Task: estimate the harmonic transition-state theory on optB88-vdW//rev-vdW-DF2 result for CH₃NH₂(ads) → CH₃NH(ads) + H(ads) on the Ru(0001) surface (remark: the same calculation in rev-vdW-DF2 missed its lab check on barriers).
Answer: log10 of the forward rate constant in s⁻¹ at 200 °C 1.3, log10 of the forward rate constant in s⁻¹ at 300 °C 3.3, log10 of the forward rate constant in s⁻¹ at 400 °C 4.8, log10 of the backward rate constant in site⁻¹ s⁻¹ at 300 °C and unit coverages 1.4 and log10 of the probability of reaction per surface impingement from the gas at 300 °C -1.8

Task: estimate the harmonic transition-state theory on optB88-vdW//rev-vdW-DF2 result for CHCHCCH* → CHCHCC* + H* on Co/Si-terminated CoSi₂(110) (remark: the same calculation in rev-vdW-DF2 missed its lab check on barriers).
Answer: log10 of the forward rate constant in s⁻¹ at 200 °C -3.9, log10 of the forward rate constant in s⁻¹ at 300 °C -0.8, log10 of the forward rate constant in s⁻¹ at 400 °C 1.4 and log10 of the backward rate constant in site⁻¹ s⁻¹ at 300 °C and unit coverages 7.0

Q: What does harmonic transition-state theory on optB88-vdW//rev-vdW-DF2 give for the reaction Mo((CH3)3CNH2)((CH3)3CN)N* → Mo((CH3)3CN)N* + (CH3)3CNH2* on Mo/N-terminated β-Mo2N(001) (remark: the same calculation in rev-vdW-DF2 missed its lab check on barriers)?
A: The log10 of the forward rate constant in s⁻¹ at 200 °C is 3.1, the log10 of the forward rate constant in s⁻¹ at 300 °C is 5.0 and the log10 of the forward rate constant in s⁻¹ at 400 °C is 6.3.

Task: estimate the harmonic transition-state theory on r²SCAN+rVV10//rev-vdW-DF2 result for the reaction SiCl₃N(CH₃)₂* → N(CH₃)₂* + SiCl₃* on Ru/Si-terminated CsCl-type RuSi(110) (remark: the same calculation in rev-vdW-DF2 missed its lab check on barriers; only an estimate, as no saddle converged).
Answer: log10 of the forward rate constant in s⁻¹ at 200 °C -1.9, log10 of the forward rate constant in s⁻¹ at 300 °C 0.4, log10 of the forward rate constant in s⁻¹ at 400 °C 2.0, log10 of the backward rate constant in site⁻¹ s⁻¹ at 300 °C and unit coverages -2.8 and log10 of the probability of reaction per surface impingement from the gas at 300 °C -9.6